Relaxed structures from a DFT study of P on B's site at the As core of the 90° Shockley partial in BAs (F-43m)

They can include metastable forms and reference structures, such as a clean host or a free molecule. Learned potentials proposed many of the starting structures, and made any amorphous part.

The defect in the dipole's cell (As288B287P, charge -2), relaxed in r2SCAN:
576
Lattice="16.5858 -16.6472 0.0114 18.557 16.6472 -0.0169 0 0 13.5337" pbc="T T T"
As 17.345 -14.205 0.033
B 19.251 -13.497 0.031
As 13.31 -11.427 0.017
As 19.159 -11.427 0.021
B 15.255 -10.73 0.021
B 21.071 -10.709 0.014
As 9.286 -8.68 0.013
As 21.034 -8.66 0.011
As 15.21 -8.65 0.017
B 17.163 -7.965 0.016
As 17.172 -5.89 0.017
As 22.959 -5.943 0.001
B 24.898 -5.306 0.006
B 7.255 -5.175 0.012
B 13.26 -5.172 0.012
B 19.13 -5.208 0.014
As 24.896 -3.289 0.009
As 30.621 -3.181 0.007
As 7.189 -3.082 0.007
As 13.335 -3.086 0.014
As 19.204 -3.136 0.017
B 21.165 -2.462 0.012
B 3.217 -2.433 0.032
B 15.346 -2.414 0.016
As 21.345 -0.388 0.022
As 32.365 -0.36 0.009
As 15.561 -0.338 0.03
B 23.319 0.232 0.008
B 17.545 0.348 0.019
B 30.408 0.344 -0.005
As 23.745 2.297 0.007
As 17.79 2.421 0.017
As 30.034 2.417 0.001
As 6.496 2.488 0.011
As 12.062 2.557 0.027
B 19.785 3.108 0.018
B 31.972 3.143 0.007
B 13.997 3.184 0.013
As 25.871 5.093 -0.002
As 14.074 5.236 0.008
As 19.892 5.184 0.012
B 27.863 5.845 -0.001
B 16.018 5.91 0.009
B 21.88 5.859 0.013
As 21.908 7.948 0.009
As 16.048 7.972 0.007
B 23.878 8.64 0.007
B 12.185 8.659 0.002
B 17.992 8.663 0.007
As 12.168 10.704 0.003
As 17.973 10.735 0.006
As 23.86 10.741 0.004
B 14.09 11.405 0.002
B 19.913 11.43 0.007
As 19.839 13.506 0.01
B 15.935 14.192 0.004
As 3.007 -0.34 0.079
B 1.018 0.355 0.053
B 6.746 0.393 0.084
B 11.598 0.574 0.302
B 9.948 0.568 0.997
As 9.328 2.545 1.53
As 10.299 -3.007 1.594
B 7.367 5.972 1.645
As 14.429 -14.206 1.721
B 16.351 -13.498 1.723
As 16.248 -11.426 1.715
As 22.045 -11.396 1.697
B 12.304 -10.737 1.711
B 18.179 -10.733 1.712
As 18.135 -8.664 1.708
As 12.259 -8.645 1.702
As 23.931 -8.644 1.679
B 8.294 -7.97 1.707
B 14.225 -7.952 1.711
B 20.071 -7.973 1.705
B 25.875 -7.99 1.694
As 25.862 -5.959 1.698
As 14.232 -5.865 1.711
As 20.076 -5.914 1.705
As 8.29 -5.843 1.698
B 27.786 -5.25 1.701
B 16.209 -5.189 1.711
B 22.015 -5.246 1.698
B 10.278 -5.125 1.652
As 22.067 -3.193 1.703
As 27.742 -3.19 1.7
As 4.245 -3.109 1.724
As 16.284 -3.111 1.717
B 23.999 -2.56 1.703
B 29.661 -2.512 1.706
B 6.199 -2.368 1.735
B 12.38 -2.352 1.688
B 18.268 -2.429 1.713
As 24.196 -0.522 1.708
As 18.448 -0.354 1.722
As 29.656 -0.435 1.711
P 27.479 0.199 1.7
B 20.431 0.324 1.713
B 14.683 0.367 1.732
B 33.259 0.354 1.713
As 14.895 2.444 1.706
As 20.739 2.392 1.706
As 3.65 2.453 1.716
As 26.987 2.461 1.701
B 22.794 3.047 1.703
B 16.859 3.128 1.708
B 29.003 3.107 1.701
B 5.524 3.195 1.694
B 11.177 3.312 1.687
As 22.865 5.14 1.7
As 16.963 5.201 1.701
As 28.901 5.192 1.696
As 11.204 5.316 1.691
B 24.871 5.804 1.697
B 13.14 5.947 1.694
B 18.928 5.889 1.701
As 24.884 7.935 1.694
As 13.153 7.986 1.693
As 18.964 7.965 1.699
B 15.085 8.67 1.696
B 20.926 8.655 1.698
As 15.064 10.728 1.695
As 20.909 10.74 1.699
B 16.989 11.428 1.697
B 22.864 11.449 1.698
As 16.916 13.497 1.697
B 18.832 14.201 1.7
As 18.637 16.295 1.71
As 12.721 -0.281 1.772
B 3.977 0.374 1.782
As 6.04 -0.268 1.876
As 9.843 -0.236 3.032
B 9.4 -2.299 3.295
B 8.352 3.28 3.253
As 8.333 5.302 3.315
As 17.344 -14.204 3.417
B 19.251 -13.493 3.416
As 13.31 -11.429 3.406
As 19.158 -11.427 3.405
B 15.256 -10.732 3.407
B 21.075 -10.722 3.396
As 9.285 -8.68 3.399
As 15.211 -8.653 3.402
As 21.036 -8.667 3.394
B 17.164 -7.966 3.401
B 22.965 -7.982 3.379
B 11.256 -7.949 3.39
As 17.175 -5.892 3.401
As 22.959 -5.944 3.389
As 11.255 -5.832 3.374
B 24.898 -5.308 3.392
B 13.249 -5.157 3.404
B 19.131 -5.208 3.398
B 7.307 -5.116 3.4
As 24.896 -3.29 3.395
As 30.623 -3.18 3.407
As 13.301 -3.061 3.414
As 19.208 -3.136 3.401
As 7.296 -2.978 3.397
B 26.798 -2.575 3.422
B 21.167 -2.462 3.398
B 3.198 -2.437 3.408
B 15.327 -2.406 3.413
As 21.348 -0.389 3.398
As 32.369 -0.359 3.418
As 2.979 -0.343 3.428
B 23.321 0.232 3.406
B 30.411 0.344 3.427
B 1.003 0.355 3.414
B 11.784 0.399 3.447
B 17.53 0.35 3.427
As 23.745 2.297 3.4
As 17.79 2.423 3.401
As 30.035 2.417 3.405
As 12.024 2.486 3.374
As 6.474 2.557 3.4
B 25.875 2.935 3.428
B 13.973 3.148 3.393
B 19.786 3.11 3.394
B 31.973 3.142 3.397
As 25.871 5.093 3.396
As 14.062 5.215 3.385
As 19.894 5.188 3.39
B 27.863 5.845 3.391
B 16.01 5.898 3.39
B 21.885 5.865 3.386
B 10.252 5.976 3.375
As 10.249 8 3.381
As 16.043 7.965 3.387
As 21.916 7.959 3.386
B 12.186 8.665 3.378
B 17.987 8.658 3.389
B 23.893 8.659 3.383
As 12.169 10.707 3.378
As 17.968 10.731 3.388
As 23.887 10.774 3.383
B 14.091 11.408 3.387
B 19.907 11.426 3.389
As 19.828 13.502 3.391
B 15.937 14.193 3.392
As 15.532 -0.331 3.452
As 26.449 -0.55 3.608
B 6.929 0.562 3.701
B 8.572 0.559 4.409
As 9.192 2.524 4.931
As 10.286 -3.006 5.046
B 7.373 5.955 5.032
As 14.421 -14.213 5.115
B 16.346 -13.503 5.111
As 16.245 -11.43 5.102
As 22.041 -11.39 5.096
B 12.292 -10.745 5.095
B 18.178 -10.734 5.098
As 12.256 -8.652 5.084
As 18.134 -8.665 5.094
As 23.934 -8.653 5.065
B 8.29 -7.972 5.09
B 14.222 -7.957 5.091
B 20.071 -7.974 5.088
B 25.871 -7.985 5.082
As 25.861 -5.958 5.087
As 14.233 -5.871 5.09
As 20.076 -5.915 5.09
As 8.288 -5.849 5.088
B 27.796 -5.293 5.086
B 16.211 -5.193 5.092
B 22.015 -5.245 5.084
B 10.271 -5.126 5.07
As 27.771 -3.261 5.083
As 22.066 -3.195 5.092
As 4.224 -3.127 5.09
As 16.292 -3.117 5.095
B 23.996 -2.569 5.09
B 29.643 -2.491 5.086
B 6.157 -2.372 5.087
B 18.275 -2.429 5.093
B 12.329 -2.346 5.127
As 24.202 -0.543 5.092
As 18.47 -0.354 5.101
As 29.48 -0.401 5.083
B 20.444 0.331 5.09
B 27.522 0.287 5.139
B 3.853 0.368 5.132
B 33.267 0.35 5.115
As 27.008 2.326 5.116
As 14.879 2.444 5.095
As 20.732 2.4 5.083
As 3.645 2.458 5.097
B 16.854 3.124 5.089
B 22.768 3.067 5.072
B 28.973 3.09 5.099
B 5.527 3.213 5.097
B 11.129 3.183 5.061
As 11.176 5.243 5.062
As 16.961 5.2 5.084
As 22.856 5.154 5.076
As 28.891 5.174 5.085
B 24.857 5.829 5.076
B 13.119 5.912 5.073
B 18.928 5.885 5.082
As 24.878 7.945 5.072
As 13.142 7.965 5.069
As 18.963 7.962 5.08
B 20.924 8.649 5.079
B 15.079 8.655 5.076
As 15.062 10.714 5.076
As 20.904 10.732 5.078
B 16.988 11.423 5.08
B 22.856 11.436 5.076
As 16.918 13.495 5.084
B 18.837 14.2 5.087
As 18.657 16.295 5.103
As 5.803 -0.289 5.179
As 12.486 -0.256 5.248
B 14.562 0.375 5.155
As 8.676 -0.267 6.411
B 9.132 -2.329 6.67
B 8.349 3.259 6.664
As 8.324 5.285 6.718
As 17.347 -14.206 6.804
B 19.253 -13.496 6.8
As 13.293 -11.446 6.79
As 19.161 -11.426 6.79
B 15.244 -10.738 6.792
B 21.073 -10.706 6.783
As 9.282 -8.687 6.784
As 15.204 -8.657 6.786
As 21.038 -8.655 6.779
B 11.255 -7.965 6.772
B 17.16 -7.966 6.786
B 22.97 -7.972 6.761
As 11.267 -5.857 6.755
As 17.172 -5.89 6.786
As 22.971 -5.93 6.771
B 24.91 -5.285 6.782
B 7.255 -5.174 6.778
B 13.257 -5.175 6.78
B 19.132 -5.204 6.783
As 24.931 -3.252 6.78
As 30.622 -3.193 6.774
As 7.188 -3.082 6.774
As 13.333 -3.087 6.782
As 19.207 -3.13 6.788
B 26.859 -2.609 6.783
B 21.17 -2.45 6.782
B 3.217 -2.434 6.799
B 15.343 -2.414 6.784
As 26.92 -0.596 6.82
As 21.355 -0.374 6.778
As 32.322 -0.37 6.795
As 3.007 -0.341 6.848
As 15.561 -0.338 6.799
B 17.544 0.349 6.787
B 23.336 0.279 6.768
B 30.347 0.29 6.802
B 1.018 0.353 6.825
As 23.722 2.341 6.755
As 17.79 2.422 6.782
As 30 2.365 6.793
As 6.497 2.487 6.778
As 12.062 2.557 6.793
B 25.819 2.998 6.753
B 19.786 3.109 6.778
B 31.944 3.123 6.789
B 13.997 3.185 6.778
As 25.848 5.113 6.758
As 14.074 5.237 6.772
As 19.891 5.185 6.775
B 27.843 5.835 6.769
B 16.018 5.911 6.773
B 21.879 5.859 6.773
B 10.25 5.952 6.751
As 21.907 7.948 6.772
As 10.249 7.983 6.755
As 16.048 7.973 6.771
B 12.189 8.643 6.762
B 23.877 8.64 6.769
B 17.992 8.662 6.772
As 12.176 10.678 6.761
As 17.972 10.733 6.772
As 23.859 10.74 6.768
B 14.092 11.397 6.762
B 19.913 11.428 6.773
As 19.838 13.504 6.778
B 15.931 14.188 6.771
B 6.746 0.392 6.851
B 11.598 0.574 7.068
B 9.948 0.568 7.764
As 9.329 2.543 8.297
As 23.93 -8.65 8.446
B 10.276 -5.125 8.419
As 10.299 -3.007 8.361
B 7.365 5.968 8.412
As 14.422 -14.217 8.488
B 16.346 -13.501 8.489
As 16.246 -11.429 8.481
As 22.046 -11.398 8.464
B 12.261 -10.786 8.478
B 18.179 -10.731 8.479
As 12.237 -8.674 8.469
As 18.138 -8.66 8.475
B 8.29 -7.969 8.474
B 14.21 -7.969 8.478
B 20.078 -7.962 8.471
B 25.871 -8.001 8.461
As 25.864 -5.974 8.465
As 14.223 -5.875 8.478
As 20.089 -5.898 8.472
As 8.288 -5.843 8.465
B 27.798 -5.326 8.468
B 16.203 -5.194 8.478
B 22.036 -5.219 8.465
As 27.796 -3.31 8.467
As 22.1 -3.153 8.47
As 4.245 -3.111 8.491
As 16.281 -3.114 8.484
B 24.053 -2.494 8.469
B 29.683 -2.543 8.474
B 6.199 -2.369 8.502
B 12.378 -2.352 8.455
B 18.265 -2.429 8.479
As 29.41 -0.51 8.485
As 18.451 -0.352 8.489
As 24.197 -0.413 8.473
As 12.72 -0.28 8.539
B 20.44 0.332 8.48
B 26.154 0.274 8.462
B 33.243 0.343 8.479
B 3.979 0.372 8.548
B 14.682 0.369 8.499
As 26.736 2.294 8.466
As 14.896 2.446 8.473
As 20.734 2.401 8.473
As 3.652 2.452 8.483
B 28.879 2.964 8.468
B 16.861 3.129 8.475
B 22.776 3.065 8.47
B 5.525 3.194 8.461
B 11.178 3.31 8.454
As 28.834 5.106 8.463
As 16.963 5.202 8.468
As 22.857 5.153 8.467
As 11.205 5.313 8.458
B 24.86 5.823 8.464
B 13.141 5.944 8.461
B 18.93 5.888 8.468
As 24.878 7.943 8.461
As 13.155 7.981 8.46
As 18.964 7.964 8.465
B 15.086 8.668 8.462
B 20.926 8.653 8.465
As 15.063 10.725 8.462
As 20.909 10.738 8.466
B 16.988 11.425 8.463
B 22.864 11.446 8.465
As 16.912 13.493 8.464
B 18.828 14.199 8.467
As 18.626 16.291 8.477
As 6.041 -0.269 8.643
As 9.843 -0.236 9.799
B 8.353 3.279 10.019
B 22.971 -7.973 10.143
As 11.253 -5.835 10.139
B 9.4 -2.299 10.062
As 26.973 -0.594 10.08
As 30.002 2.364 10.146
As 12.025 2.486 10.142
B 31.945 3.122 10.15
As 8.333 5.3 10.081
B 10.252 5.972 10.142
As 10.25 7.994 10.148
As 17.346 -14.205 10.18
B 19.253 -13.492 10.18
As 13.295 -11.448 10.167
As 19.16 -11.425 10.17
B 15.245 -10.74 10.169
B 21.078 -10.718 10.162
As 9.281 -8.687 10.162
As 15.206 -8.66 10.166
As 21.04 -8.661 10.16
B 11.249 -7.954 10.154
B 17.161 -7.968 10.166
As 17.174 -5.892 10.165
As 22.972 -5.93 10.153
B 24.912 -5.284 10.15
B 13.246 -5.159 10.169
B 19.133 -5.203 10.163
B 7.306 -5.115 10.167
As 24.933 -3.247 10.158
As 30.624 -3.193 10.174
As 13.299 -3.063 10.18
As 19.211 -3.13 10.164
As 7.295 -2.978 10.164
B 26.863 -2.606 10.151
B 3.198 -2.438 10.175
B 15.325 -2.407 10.179
B 21.173 -2.45 10.162
As 21.36 -0.374 10.174
As 32.331 -0.369 10.167
As 2.979 -0.344 10.192
As 15.532 -0.331 10.218
B 23.341 0.279 10.18
B 30.358 0.288 10.154
B 1.004 0.353 10.174
B 11.784 0.399 10.214
B 17.531 0.351 10.193
As 23.724 2.341 10.185
As 17.791 2.424 10.17
As 6.475 2.556 10.167
B 25.819 2.997 10.18
B 13.974 3.149 10.162
B 19.788 3.11 10.167
As 25.848 5.112 10.169
As 14.062 5.216 10.155
As 19.894 5.188 10.161
B 27.843 5.835 10.154
B 16.011 5.899 10.159
B 21.884 5.865 10.161
As 16.042 7.966 10.156
As 21.915 7.959 10.157
B 12.191 8.649 10.153
B 17.988 8.657 10.157
B 23.892 8.659 10.154
As 12.178 10.682 10.155
As 17.967 10.729 10.156
As 23.887 10.774 10.153
B 14.094 11.399 10.162
B 19.906 11.424 10.156
As 19.827 13.5 10.156
B 15.934 14.189 10.159
B 6.93 0.561 10.468
B 8.572 0.558 11.176
As 9.192 2.524 11.698
As 12.256 -8.653 11.847
As 23.934 -8.653 11.83
B 25.871 -7.985 11.843
As 25.861 -5.957 11.847
B 22.014 -5.245 11.845
B 10.271 -5.126 11.836
As 22.065 -3.195 11.848
As 10.286 -3.006 11.812
B 23.994 -2.569 11.85
B 27.52 0.285 11.789
As 27.008 2.325 11.816
B 28.974 3.089 11.837
B 11.129 3.183 11.829
As 11.176 5.243 11.83
As 28.891 5.173 11.84
B 13.119 5.912 11.846
B 7.373 5.956 11.797
As 24.878 7.945 11.85
As 13.142 7.965 11.846
As 18.963 7.962 11.849
B 20.924 8.649 11.849
B 15.079 8.654 11.849
As 15.063 10.714 11.849
As 20.904 10.732 11.846
B 16.988 11.423 11.849
B 22.856 11.436 11.844
As 16.919 13.495 11.848
As 14.422 -14.213 11.863
B 16.347 -13.503 11.869
As 16.246 -11.43 11.863
As 22.042 -11.39 11.861
B 12.292 -10.746 11.854
B 18.178 -10.735 11.861
As 18.134 -8.665 11.858
B 8.29 -7.973 11.855
B 14.222 -7.957 11.855
B 20.071 -7.974 11.852
As 14.233 -5.871 11.854
As 20.076 -5.915 11.853
As 8.288 -5.849 11.854
B 27.796 -5.292 11.852
B 16.211 -5.193 11.856
As 27.772 -3.26 11.854
As 4.224 -3.127 11.858
As 16.292 -3.117 11.859
B 29.644 -2.491 11.861
B 6.157 -2.373 11.854
B 18.275 -2.429 11.857
B 12.329 -2.346 11.893
As 24.202 -0.545 11.857
As 18.471 -0.354 11.866
As 29.482 -0.4 11.87
As 5.803 -0.289 11.946
B 20.445 0.331 11.863
B 3.853 0.368 11.896
B 14.562 0.374 11.921
B 33.27 0.351 11.852
As 14.88 2.444 11.863
As 20.732 2.4 11.862
As 3.645 2.458 11.862
B 16.854 3.124 11.858
B 22.768 3.067 11.867
B 5.527 3.213 11.863
As 16.961 5.2 11.852
As 22.856 5.154 11.858
B 24.857 5.829 11.851
B 18.928 5.885 11.852
B 18.838 14.2 11.852
As 18.658 16.295 11.86
As 12.487 -0.256 12.015
As 8.676 -0.266 13.178
As 26.439 -0.547 13.313
B 9.132 -2.33 13.437
B 8.349 3.26 13.431
B 11.261 -7.96 13.536
B 22.964 -7.979 13.525
As 11.269 -5.854 13.52
B 26.795 -2.571 13.512
B 25.875 2.934 13.506
As 8.324 5.288 13.485
B 10.25 5.957 13.518
As 10.248 7.989 13.522
